Relaxed structures from a DFT study of these cases:
- a Si dangling bond (backed by two Si and one O) with added F near the interface of Hf0.5Zr0.5O2/SiO2 on Si(001)
- a Si dangling bond (backed by two Si and one O) near the interface of Hf0.5Zr0.5O2/SiO2 on Si(001)

They can include metastable forms and reference structures, such as a clean host or a free molecule. Learned potentials proposed many of the starting structures, and made any amorphous part.

A periodic cell (FH4Hf17O130Si122Zr16, net moment 1 μB), relaxed in r2SCAN:
290
Lattice="10.8885 0 0 0 10.8885 0 1.0861 -0.355 38.0228" pbc="T T T"
O 2.852 2.753 0.13
O 8.317 8.128 0.187
Si 9.458 9.287 0.247
Si 4.033 3.876 0.273
Si 1.593 1.75 0.403
Si 2.01 7.067 0.364
Si 4.111 9.402 0.394
Si 7.205 6.981 0.488
Si 7.516 1.814 0.553
Si 9.19 3.591 0.582
Si 0.246 8.17 1.525
Si 2.833 0.068 1.592
Si 5.683 2.801 1.641
Si 8.482 0.037 1.709
Si 3.033 5.486 1.717
Si 5.633 8.21 1.732
Si 0.105 2.784 1.844
Si 8.32 5.393 1.786
Si 4.275 1.397 2.947
Si 9.791 6.814 2.968
Si 1.53 9.556 2.979
Si 7.034 9.584 3.033
Si 1.568 4.176 3.058
Si 4.344 6.826 3.126
Si 9.787 1.313 3.182
Si 6.935 4.119 3.154
Si 5.62 0.044 4.365
Si 2.943 2.754 4.362
Si 0.22 5.523 4.422
Si 2.91 8.216 4.391
Si 8.408 8.172 4.353
Si 0.262 -0.033 4.484
Si 8.356 2.722 4.452
Si 5.65 5.485 4.536
Si 1.616 1.418 5.78
Si 6.949 1.384 5.767
Si 4.252 4.1 5.795
Si 9.732 4.15 5.76
Si 1.568 6.864 5.786
Si 7.059 6.857 5.799
Si 9.713 9.507 5.781
Si 4.289 9.568 5.767
Si 8.28 -0.003 7.105
Si 0.232 2.84 7.125
Si 5.634 2.755 7.149
Si 2.924 5.496 7.142
Si 5.66 8.202 7.146
Si 2.958 0.035 7.177
Si 8.386 5.474 7.176
Si 0.205 8.174 7.178
F 10.97 0.178 7.311
Si 9.86 1.239 8.354
Si 4.326 1.39 8.533
Si 7.037 4.063 8.508
Si 1.579 4.162 8.511
Si 4.321 6.804 8.498
Si 9.752 6.818 8.548
Si 1.587 9.527 8.546
Si 7.005 9.551 8.524
Si 8.421 2.647 9.816
Si 5.697 0.041 9.902
Si 2.955 2.789 9.853
Si 5.677 5.434 9.877
Si 11.101 5.46 9.918
Si 2.98 8.166 9.885
Si 8.378 8.194 9.898
Si 11.077 -0.038 9.959
Si 1.586 1.391 11.132
Si 9.682 4.067 11.191
Si 1.599 6.825 11.247
Si 7.006 6.819 11.237
Si 4.367 9.537 11.223
Si 7.061 1.376 11.291
Si 4.331 4.101 11.288
Si 9.704 9.526 11.336
Si 2.991 0.088 12.455
Si 11.07 2.672 12.475
Si 2.977 5.512 12.634
Si 8.356 5.457 12.597
Si 11.123 8.163 12.631
Si 8.327 -0.029 12.741
Si 5.698 2.728 12.684
Si 5.698 8.187 12.661
Si 1.543 4.048 13.751
Si 1.678 9.609 13.785
Si 4.309 1.312 13.975
Si 9.797 1.329 13.961
Si 9.743 6.802 13.968
Si 7.028 4.125 14.054
Si 4.263 6.926 14.068
Si 7.009 9.486 14.193
Si 2.64 2.518 15.101
Si 10.954 5.184 15.122
Si 0.571 0.188 15.209
Si 8.742 2.971 15.231
Si 5.857 5.772 15.343
Si 3.288 8.775 15.264
Si 5.109 10.401 15.295
Si 8.25 7.846 15.491
O 1.584 1.393 15.649
O 9.865 4.079 15.727
O 7.068 6.766 15.805
H 0.854 5.822 16.199
O 3.075 3.332 16.439
O 8.181 2.2 16.558
O 11.214 10.252 16.609
H 5.39 -0.068 16.698
O 5.1 5.424 16.744
O 2.499 8.645 16.729
O 8.923 8.115 16.973
Si 1.296 9.36 17.579
O 6.487 3.593 17.916
Si 7.859 2.743 18.049
Si 2.597 3.387 17.984
O 10.028 5.923 17.998
O 1.071 3.982 18.088
Si 5.308 4.674 18.152
Si 9.79 7.514 18.217
O 11.232 8.247 18.264
O 9.23 3.486 18.544
O 2.678 1.904 18.598
O 3.827 4.22 18.669
Si 10.509 4.511 18.657
O 1.984 10.26 18.735
O 7.427 1.543 19.014
O 5.927 5.611 19.32
Si 2.075 0.766 19.559
O 8.998 7.749 19.642
O 0.57 1.273 19.922
O 6.646 10.107 20.006
O 10.755 4.783 20.225
Si 7.522 0.573 20.289
O 9.119 0.274 20.448
Si 6.381 5.236 20.831
O 2.943 0.601 20.907
Si 10.38 1.042 21.077
O 7.836 4.596 21.09
Si 9.209 8.028 21.231
Hf 5.998 8.836 21.345
O 5.302 4.184 21.473
O 6.369 6.709 21.531
O 10.404 8.982 21.547
O 7.085 1.232 21.688
O 3.274 5.774 21.706
Zr 9.738 4.495 21.835
O 10.029 2.432 21.907
O 4.145 8.259 21.933
O 9.353 6.635 22.107
O 7.874 8.623 22.056
O 2.87 3.158 22.2
Si 3.908 4.38 22.235
O 1.551 7.687 22.193
O 11.014 0.298 22.374
Si 3.024 7.196 22.416
O 5.396 10.308 22.613
Hf 3.164 1.06 22.817
Zr 0.685 9.239 23.145
O 11.317 4.814 23.175
O 2.574 9.986 23.314
Zr 7.6 6.668 23.37
Hf 6.589 0.875 23.58
O 4.909 1.972 23.619
O 1.599 1.829 23.766
O 3.853 4.609 23.894
O 6.473 5.039 23.852
Hf 10.438 1.562 23.982
O 8.418 1.991 24.036
O 8.871 4.892 23.964
O 3.347 7.211 24.09
O 5.883 7.639 24.091
Hf 1.859 3.839 24.212
Zr 4.435 9.218 24.168
O 11.484 7.844 24.721
Zr 10.442 6.034 24.787
O 8.74 7.481 24.841
O 10.626 10.646 24.793
O 6.257 10.167 24.925
Hf 5.044 5.948 25.025
O 3.721 0.343 25.107
Zr 7.524 3.636 25.063
O 10.996 3.095 25.297
O 1.406 5.484 25.51
O 6.589 1.694 25.589
Zr 4.549 2.229 25.792
O 2.705 3.028 25.952
O 5.596 4.047 25.968
Hf 2.156 7.328 26.065
O 3.714 8.774 26.087
O 6.717 6.285 26.359
O 3.778 6.054 26.564
O 8.628 9.757 26.589
O 9.792 6.001 26.666
Zr 6.825 -0.244 26.814
Hf 8.307 7.594 26.844
Hf 10.531 10.45 26.84
O 1.461 0.796 26.914
O 1.269 9.13 26.929
O 8.004 3.757 26.969
Zr 3.025 10.482 26.967
O 9.935 1.48 27.108
Hf 0.924 2.734 27.201
O 4.721 0.88 27.404
O 6.518 8.795 27.622
Zr 6.498 4.932 27.941
O 1.89 6.876 28.104
O 9.958 7.928 28.112
O 7.293 1.139 28.247
O 10.395 3.93 28.265
O 2.241 3.762 28.389
Hf 8.882 2.514 28.46
O 4.902 3.644 28.471
Zr 3.352 5.473 28.554
O 8.022 6.182 28.608
Hf 9.954 5.866 28.829
O 5.211 6.399 28.92
O 10.605 10.342 28.933
O 2.77 9.708 28.952
Zr 11.709 8.519 29.057
Zr 5.611 1.882 29.268
O 0.902 1.869 29.426
O 7.291 3.473 29.471
Hf 5.773 8.328 29.459
O 5.413 10.466 29.716
O 3.727 1.498 29.955
O 11.072 6.931 30.203
Hf 2.346 2.953 30.279
O 9.249 1.886 30.354
O 2.91 5.088 30.45
O 7.378 8.196 30.455
Hf 3.611 10.36 30.592
Zr 10.88 0.493 30.669
O 9.537 4.686 30.801
O 4.412 8.468 30.968
O 0.899 9.366 30.978
O 5.828 2.525 31.322
Zr 7.909 3.258 31.488
O 1.969 0.868 31.679
O 1.033 3.687 31.716
Si 10.565 4.513 32.026
Si 7.704 8.416 32.021
O 7.07 4.97 32.15
O 3.478 3.358 32.159
Hf 11.157 7.867 32.225
O 2.389 7.218 32.334
O 9.166 7.861 32.29
O 9.871 0.123 32.388
O 7.457 9.969 32.376
Si 4.823 2.603 32.602
Zr 2.504 5.18 32.554
O 7.779 1.716 32.722
O 11.213 5.818 32.711
O 3.213 9.843 32.77
O 6.496 7.617 32.855
Si 8.389 0.257 33.013
O 4.276 1.115 32.986
O 4.727 5.959 33.042
Hf 4.054 7.96 33.032
Si 2.758 0.482 33.071
O 9.747 3.603 33.134
Si 6.374 5.963 33.184
O 5.435 3.336 33.926
O 11.197 8.729 34.01
O 1.931 0.786 34.39
O 2.423 5.224 34.515
O 8.227 0.069 34.633
O 7.186 5.847 34.593
Si 9.975 3.448 34.795
O 3.405 7.642 34.893
O 11.502 2.892 35.13
O 8.782 2.517 35.324
O 9.256 7.479 35.32
O 3.477 2.565 35.402
O 9.635 4.922 35.354
Si 10.749 8.158 35.442
Si 1.951 1.97 35.511
Si 5.104 2.823 35.455
Si 2.436 6.485 35.531
Si 7.797 1.258 35.64
O 6.186 1.595 35.61
Si 8.487 6.071 35.553
O 11.818 7.006 35.828
O 5.433 3.839 36.69
O 10.794 9.254 36.672
O 1.861 1.29 36.98
O 2.875 5.91 36.987
O 8.151 0.801 37.138
O 7.871 6.006 37.054
H 5.851 9.61 37.205
H 10.761 3.664 37.276
O 4.111 7.914 37.941

A periodic cell (FH4Hf17O130Si122Zr16, net moment 1 μB), relaxed in r2SCAN:
290
Lattice="10.8885 0 0 0 10.8885 0 1.0861 -0.355 38.0228" pbc="T T T"
O 2.845 2.756 0.116
O 8.314 8.146 0.171
Si 9.457 9.303 0.24
Si 4.025 3.882 0.268
Si 1.582 1.76 0.396
Si 2.008 7.074 0.37
Si 4.106 9.411 0.401
Si 7.203 6.999 0.479
Si 7.509 1.826 0.556
Si 9.183 3.606 0.587
Si 0.244 8.189 1.516
Si 2.81 0.075 1.579
Si 5.67 2.812 1.632
Si 8.484 0.049 1.702
Si 3.031 5.487 1.714
Si 5.636 8.219 1.729
Si 0.102 2.795 1.841
Si 8.314 5.417 1.777
Si 4.243 1.409 2.929
Si 9.785 6.844 2.961
Si 1.532 9.559 2.987
Si 7.034 9.601 3.031
Si 6.927 4.138 3.136
Si 1.56 4.187 3.061
Si 4.347 6.83 3.123
Si 9.785 1.325 3.181
Si 5.582 0.051 4.32
Si 8.346 2.74 4.415
Si 2.93 2.762 4.362
Si 0.213 5.55 4.4
Si 2.914 8.215 4.381
Si 8.412 8.197 4.354
Si 0.261 -0.022 4.483
Si 5.653 5.496 4.531
Si 6.911 1.404 5.695
Si 9.733 4.154 5.726
Si 1.623 1.388 5.786
Si 4.248 4.107 5.794
Si 1.565 6.879 5.78
Si 7.073 6.869 5.801
Si 9.74 9.528 5.79
Si 4.29 9.568 5.758
Si 8.265 0.023 6.987
Si 0.247 2.819 7.052
Si 5.638 2.759 7.128
Si 2.913 5.497 7.132
Si 5.683 8.222 7.139
Si 2.971 0.039 7.172
Si 8.402 5.474 7.159
Si 0.206 8.185 7.178
Si 9.33 1.782 8.079
Si 4.342 1.396 8.529
Si 1.578 4.13 8.5
Si 6.987 4.125 8.496
Si 4.33 6.811 8.486
Si 9.759 6.817 8.546
Si 1.679 9.455 8.514
Si 7.06 9.581 8.506
F 10.253 0.492 9.078
Si 2.984 2.793 9.842
Si 5.72 0.041 9.883
Si 8.297 2.785 9.898
Si 5.659 5.47 9.882
Si 11.115 5.451 9.9
Si 3.024 8.137 9.898
Si 8.405 8.194 9.889
Si 0.457 10.599 10.125
Si 1.651 1.4 11.158
Si 9.71 4.09 11.223
Si 7.025 6.829 11.243
Si 4.4 9.537 11.225
Si 7.057 1.354 11.32
Si 4.349 4.1 11.299
Si 1.621 6.796 11.251
Si 9.746 9.434 11.398
Si 3.039 0.074 12.474
Si 11.072 2.645 12.464
Si 2.997 5.494 12.64
Si 8.373 5.467 12.605
Si 8.367 -0.049 12.733
Si 5.708 2.72 12.696
Si 11.167 8.098 12.683
Si 5.718 8.182 12.661
Si 1.551 4.024 13.741
Si 1.71 9.595 13.796
Si 4.331 1.31 14.007
Si 9.81 1.313 13.97
Si 9.756 6.774 14.013
Si 7.045 4.125 14.061
Si 4.281 6.92 14.073
Si 7.033 9.475 14.189
Si 2.646 2.505 15.105
Si 10.968 5.147 15.133
Si 0.585 0.17 15.206
Si 8.749 2.955 15.232
Si 5.868 5.767 15.345
Si 3.317 8.769 15.276
Si 5.14 10.391 15.307
Si 8.261 7.842 15.503
O 1.591 1.378 15.652
O 9.888 4.038 15.743
O 7.071 6.769 15.817
H 0.889 5.775 16.2
O 3.063 3.335 16.438
O 8.176 2.184 16.556
O 11.225 10.231 16.604
H 5.435 -0.084 16.709
O 5.103 5.416 16.742
O 2.518 8.636 16.737
O 8.927 8.12 16.985
Si 1.308 9.348 17.581
O 6.483 3.582 17.912
Si 7.855 2.733 18.046
Si 2.593 3.382 17.986
O 10.028 5.917 17.989
O 1.067 3.973 18.098
Si 5.308 4.666 18.151
Si 9.797 7.508 18.221
O 11.244 8.233 18.264
O 9.224 3.48 18.542
O 2.679 1.898 18.595
O 3.826 4.215 18.667
Si 10.503 4.505 18.657
O 1.986 10.254 18.736
O 7.425 1.534 19.012
O 5.929 5.602 19.318
Si 2.076 0.762 19.559
O 9.006 7.739 19.645
O 0.57 1.268 19.92
O 6.646 10.101 20.006
O 10.744 4.785 20.223
Si 7.522 0.567 20.289
O 9.119 0.27 20.448
Si 6.378 5.232 20.832
O 2.943 0.6 20.907
Si 10.38 1.039 21.077
O 7.832 4.593 21.095
Si 9.21 8.024 21.234
Hf 5.996 8.832 21.347
O 5.298 4.181 21.473
O 6.365 6.706 21.529
O 10.402 8.982 21.549
O 7.084 1.228 21.687
O 3.271 5.773 21.706
Zr 9.735 4.492 21.837
O 10.028 2.43 21.905
O 4.141 8.258 21.931
O 9.354 6.632 22.112
O 7.873 8.617 22.055
O 2.866 3.157 22.2
Si 3.904 4.379 22.236
O 1.547 7.686 22.194
O 11.014 0.297 22.375
Si 3.02 7.195 22.417
O 5.394 10.307 22.613
Hf 3.161 1.059 22.818
Zr 0.683 9.239 23.147
O 11.313 4.813 23.175
O 2.572 9.985 23.314
Zr 7.597 6.667 23.37
Hf 6.586 0.874 23.58
O 4.907 1.972 23.617
O 1.596 1.829 23.768
O 3.849 4.608 23.895
O 6.468 5.039 23.852
Hf 10.435 1.562 23.982
O 8.415 1.991 24.035
O 8.867 4.891 23.966
O 3.344 7.211 24.09
O 5.879 7.639 24.088
Hf 1.855 3.838 24.214
Zr 4.432 9.218 24.168
O 11.48 7.844 24.722
Zr 10.438 6.035 24.787
O 8.735 7.482 24.84
O 10.622 10.646 24.793
O 6.253 10.167 24.926
Hf 5.04 5.949 25.025
O 3.717 0.345 25.104
Zr 7.521 3.636 25.063
O 10.992 3.094 25.298
O 1.402 5.485 25.51
O 6.586 1.695 25.589
Zr 4.545 2.23 25.791
O 2.701 3.028 25.954
O 5.592 4.048 25.969
Hf 2.153 7.329 26.066
O 3.71 8.776 26.087
O 6.712 6.287 26.358
O 3.774 6.055 26.564
O 8.623 9.759 26.589
O 9.788 6.003 26.665
Zr 6.82 -0.242 26.814
Hf 8.303 7.597 26.843
Hf 10.526 10.451 26.841
O 1.456 0.797 26.913
O 1.265 9.132 26.928
O 8 3.759 26.968
Zr 3.02 10.484 26.966
O 9.93 1.482 27.108
Hf 0.92 2.735 27.203
O 4.716 0.883 27.402
O 6.513 8.797 27.622
Zr 6.494 4.935 27.941
O 1.887 6.878 28.104
O 9.954 7.931 28.11
O 7.288 1.141 28.247
O 10.39 3.932 28.264
O 2.237 3.765 28.39
Hf 8.877 2.517 28.459
O 4.898 3.648 28.472
Zr 3.349 5.475 28.556
O 8.018 6.186 28.607
Hf 9.95 5.869 28.828
O 5.207 6.402 28.92
O 10.6 10.344 28.933
O 2.766 9.711 28.95
Zr 11.706 8.522 29.056
Zr 5.606 1.885 29.267
O 0.897 1.872 29.424
O 7.287 3.476 29.47
Hf 5.769 8.332 29.459
O 5.408 10.47 29.715
O 3.722 1.502 29.954
O 11.068 6.934 30.202
Hf 2.34 2.956 30.279
O 9.245 1.89 30.353
O 2.904 5.091 30.451
O 7.375 8.203 30.453
Hf 3.606 10.363 30.591
Zr 10.875 0.496 30.669
O 9.532 4.691 30.797
O 4.406 8.472 30.967
O 0.895 9.37 30.977
O 5.823 2.529 31.32
Zr 7.904 3.263 31.487
O 1.964 0.872 31.676
O 1.027 3.69 31.716
Si 10.559 4.518 32.023
Si 7.7 8.421 32.02
O 7.063 4.975 32.144
O 3.473 3.361 32.159
Hf 11.153 7.87 32.224
O 2.384 7.221 32.334
O 9.162 7.865 32.288
O 9.867 0.128 32.388
O 7.453 9.973 32.379
Si 4.818 2.606 32.601
Zr 2.499 5.183 32.556
O 7.773 1.72 32.72
O 11.208 5.821 32.709
O 3.207 9.847 32.769
O 6.49 7.621 32.85
Si 8.385 0.262 33.014
O 4.271 1.118 32.983
O 4.722 5.963 33.042
Hf 4.049 7.964 33.032
Si 2.752 0.486 33.069
O 9.738 3.61 33.131
Si 6.369 5.967 33.18
O 5.431 3.339 33.923
O 11.196 8.737 34.005
O 1.923 0.792 34.386
O 2.419 5.232 34.517
O 8.224 0.078 34.635
O 7.184 5.853 34.587
Si 9.968 3.457 34.792
O 3.401 7.649 34.894
O 11.495 2.901 35.122
O 8.775 2.526 35.322
O 9.253 7.489 35.312
O 3.471 2.57 35.395
O 9.632 4.931 35.351
Si 10.745 8.17 35.438
Si 1.943 1.978 35.505
Si 5.098 2.829 35.453
Si 8.484 6.082 35.547
Si 2.431 6.493 35.533
Si 7.792 1.266 35.642
O 6.181 1.601 35.611
O 11.813 7.017 35.827
O 5.425 3.848 36.684
O 10.793 9.269 36.663
O 1.847 1.302 36.975
O 2.867 5.92 36.991
O 7.866 6.021 37.048
O 8.15 0.811 37.139
H 5.844 9.626 37.213
H 10.758 3.666 37.279
O 4.119 7.912 37.945

A periodic cell (FH4Hf17O130Si122Zr16, net moment 1 μB), relaxed in r2SCAN:
290
Lattice="10.8885 0 0 0 10.8885 0 1.0861 -0.355 38.0228" pbc="T T T"
O 2.86 2.745 0.127
O 8.335 8.131 0.18
Si 9.476 9.289 0.243
Si 4.039 3.871 0.271
Si 1.601 1.743 0.4
Si 2.02 7.064 0.37
Si 4.122 9.402 0.401
Si 7.221 6.987 0.481
Si 7.521 1.816 0.56
Si 9.196 3.596 0.588
Si 0.258 8.171 1.533
Si 2.84 0.067 1.599
Si 5.684 2.803 1.646
Si 8.502 0.039 1.705
Si 3.043 5.477 1.718
Si 5.653 8.213 1.73
Si 0.113 2.777 1.839
Si 8.329 5.404 1.787
Si 4.277 1.396 2.959
Si 9.801 6.818 2.981
Si 1.546 9.551 2.989
Si 7.055 9.59 3.03
Si 6.941 4.128 3.147
Si 1.573 4.166 3.054
Si 4.364 6.822 3.115
Si 9.798 1.315 3.186
Si 5.644 0.049 4.36
Si 8.357 2.728 4.436
Si 2.939 2.752 4.379
Si 0.23 5.507 4.42
Si 2.93 8.203 4.379
Si 8.427 8.192 4.368
Si 0.27 -0.035 4.492
Si 5.663 5.489 4.537
Si 4.314 9.561 5.739
Si 1.618 1.387 5.794
Si 6.98 1.381 5.765
Si 4.266 4.099 5.801
Si 9.746 4.123 5.756
Si 1.587 6.847 5.763
Si 7.078 6.86 5.806
Si 9.754 9.517 5.797
Si 8.363 0.046 7.116
Si 0.232 2.781 7.128
Si 5.651 2.751 7.145
Si 2.927 5.487 7.142
Si 5.674 8.215 7.149
Si 3.004 0.039 7.152
Si 8.411 5.467 7.176
Si 0.256 8.166 7.165
Si 4.331 1.407 8.534
Si 9.715 1.464 8.465
Si 1.586 4.133 8.505
Si 7.001 4.111 8.504
Si 4.316 6.817 8.496
Si 9.759 6.82 8.549
Si 1.673 9.535 8.486
Si 7.032 9.564 8.516
F 9.879 9.667 8.704
Si 10.948 10.766 9.73
Si 5.696 0.038 9.89
Si 2.933 2.764 9.874
Si 8.346 2.751 9.878
Si 5.643 5.447 9.888
Si 11.106 5.452 9.903
Si 2.99 8.186 9.882
Si 8.366 8.182 9.936
Si 1.501 1.312 11.017
Si 9.695 4.1 11.225
Si 1.587 6.842 11.233
Si 6.979 6.814 11.248
Si 4.365 9.549 11.229
Si 7.04 1.367 11.306
Si 4.307 4.099 11.283
Si 9.69 9.541 11.376
Si 2.943 0.103 12.412
Si 11.076 2.636 12.438
Si 2.96 5.52 12.625
Si 8.339 5.467 12.616
Si 11.114 8.173 12.643
Si 5.679 2.733 12.682
Si 5.684 8.189 12.673
Si 8.316 -0.025 12.769
Si 1.521 4.039 13.721
Si 1.679 9.613 13.78
Si 4.274 1.308 13.945
Si 9.795 1.338 13.958
Si 9.735 6.81 13.977
Si 7.016 4.118 14.062
Si 4.246 6.927 14.072
Si 6.988 9.493 14.206
Si 2.626 2.525 15.088
Si 10.945 5.177 15.111
Si 0.565 0.191 15.205
Si 8.739 2.971 15.235
Si 5.846 5.772 15.343
Si 3.278 8.778 15.267
Si 5.083 10.413 15.289
Si 8.237 7.851 15.498
O 1.572 1.401 15.645
O 9.856 4.082 15.732
O 7.059 6.765 15.803
H 0.864 5.804 16.181
O 3.065 3.339 16.425
O 8.183 2.193 16.562
O 11.207 10.257 16.607
H 5.353 -0.029 16.686
O 5.092 5.427 16.748
O 2.485 8.644 16.729
O 8.906 8.116 16.982
Si 1.286 9.364 17.579
O 6.487 3.595 17.91
Si 7.857 2.744 18.049
Si 2.592 3.386 17.973
O 10.028 5.926 17.995
O 1.068 3.982 18.086
Si 5.305 4.672 18.151
Si 9.781 7.514 18.22
O 11.22 8.253 18.266
O 9.228 3.488 18.545
O 2.674 1.901 18.583
O 3.825 4.212 18.664
Si 10.507 4.513 18.654
O 1.975 10.26 18.736
O 7.423 1.547 19.018
O 5.922 5.607 19.321
Si 2.074 0.769 19.553
O 8.992 7.743 19.647
O 0.571 1.281 19.921
O 6.649 10.106 20.006
O 10.753 4.786 20.222
Si 7.524 0.573 20.289
O 9.122 0.276 20.445
Si 6.38 5.234 20.832
O 2.945 0.607 20.9
Si 10.382 1.044 21.076
O 7.836 4.596 21.091
Si 9.208 8.026 21.234
Hf 6 8.834 21.343
O 5.303 4.181 21.474
O 6.369 6.707 21.532
O 10.402 8.982 21.549
O 7.088 1.23 21.689
O 3.275 5.773 21.706
Zr 9.739 4.495 21.833
O 10.029 2.433 21.908
O 4.146 8.258 21.934
O 9.354 6.634 22.111
O 7.873 8.62 22.059
O 2.869 3.159 22.2
Si 3.908 4.38 22.235
O 1.552 7.687 22.191
O 11.017 0.298 22.371
Si 3.024 7.195 22.416
O 5.398 10.306 22.611
Hf 3.163 1.06 22.811
Zr 0.686 9.24 23.144
O 11.317 4.814 23.174
O 2.576 9.987 23.311
Zr 7.599 6.666 23.372
Hf 6.59 0.873 23.58
O 4.909 1.968 23.617
O 1.601 1.828 23.765
O 3.853 4.607 23.895
O 6.472 5.036 23.853
Hf 10.439 1.562 23.98
O 8.419 1.988 24.037
O 8.871 4.89 23.966
O 3.346 7.21 24.09
O 5.882 7.636 24.093
Hf 1.859 3.838 24.211
Zr 4.435 9.216 24.166
O 11.485 7.844 24.72
Zr 10.443 6.034 24.785
O 8.74 7.48 24.841
O 10.629 10.646 24.791
O 6.258 10.165 24.925
Hf 5.044 5.946 25.026
O 3.722 0.34 25.107
Zr 7.525 3.634 25.063
O 10.997 3.093 25.297
O 1.406 5.483 25.509
O 6.589 1.693 25.588
Zr 4.548 2.227 25.788
O 2.705 3.027 25.952
O 5.596 4.045 25.971
Hf 2.156 7.327 26.065
O 3.715 8.773 26.087
O 6.718 6.283 26.36
O 3.778 6.053 26.565
O 8.63 9.757 26.588
O 9.794 6.001 26.665
Zr 6.826 -0.245 26.812
Hf 8.309 7.593 26.844
Hf 10.533 10.45 26.839
O 1.463 0.795 26.915
O 1.27 9.129 26.928
O 8.005 3.755 26.969
Zr 3.028 10.481 26.966
O 9.937 1.48 27.108
Hf 0.926 2.733 27.201
O 4.722 0.882 27.403
O 6.521 8.794 27.622
Zr 6.5 4.931 27.942
O 1.89 6.875 28.103
O 9.959 7.927 28.112
O 7.295 1.138 28.246
O 10.397 3.929 28.265
O 2.243 3.762 28.39
Hf 8.884 2.513 28.459
O 4.904 3.646 28.477
Zr 3.354 5.473 28.556
O 8.025 6.181 28.61
Hf 9.957 5.865 28.828
O 5.213 6.4 28.921
O 10.608 10.341 28.932
O 2.773 9.706 28.951
Zr 11.711 8.518 29.055
Zr 5.614 1.881 29.267
O 0.906 1.869 29.426
O 7.294 3.472 29.471
Hf 5.779 8.328 29.46
O 5.416 10.464 29.714
O 3.731 1.497 29.955
O 11.075 6.93 30.203
Hf 2.35 2.952 30.278
O 9.252 1.883 30.354
O 2.911 5.088 30.451
O 7.385 8.2 30.455
Hf 3.614 10.358 30.591
Zr 10.883 0.492 30.668
O 9.542 4.683 30.802
O 4.417 8.467 30.968
O 0.903 9.365 30.977
O 5.834 2.52 31.322
Zr 7.914 3.255 31.487
O 1.974 0.865 31.678
O 1.039 3.683 31.718
Si 10.571 4.511 32.026
Si 7.711 8.417 32.022
O 7.076 4.968 32.149
O 3.485 3.357 32.158
Hf 11.163 7.864 32.223
O 2.395 7.215 32.336
O 9.172 7.86 32.291
O 9.878 0.123 32.39
O 7.463 9.968 32.382
Si 4.828 2.6 32.602
Zr 2.51 5.177 32.555
O 7.785 1.715 32.726
O 11.219 5.815 32.711
O 3.218 9.841 32.77
O 6.502 7.616 32.853
Si 8.397 0.257 33.017
O 4.28 1.113 32.987
O 4.734 5.957 33.043
Hf 4.06 7.959 33.032
Si 2.762 0.48 33.07
O 9.753 3.601 33.136
Si 6.381 5.962 33.182
O 5.44 3.333 33.925
O 11.208 8.729 34.007
O 1.934 0.785 34.388
O 2.433 5.223 34.518
O 8.238 0.071 34.638
O 7.196 5.848 34.59
Si 9.982 3.448 34.796
O 3.414 7.642 34.895
O 11.508 2.891 35.133
O 8.788 2.52 35.328
O 9.267 7.481 35.318
O 3.483 2.562 35.402
O 9.646 4.923 35.353
Si 10.76 8.159 35.439
Si 1.957 1.966 35.51
Si 5.11 2.82 35.454
Si 8.498 6.073 35.549
Si 2.446 6.485 35.532
Si 7.804 1.259 35.644
O 6.194 1.593 35.612
O 11.826 7.005 35.827
O 5.439 3.836 36.689
O 10.812 9.256 36.669
O 1.868 1.283 36.978
O 2.882 5.913 36.991
O 8.159 0.805 37.144
O 7.882 6.01 37.051
H 5.851 9.617 37.209
H 10.766 3.663 37.281
O 4.127 7.908 37.954
